Calculated properties

Compound	Space group	Functional	Calculated minimum direct band gap [eV]
ZrSiC2	R3m	PBEsol	0.971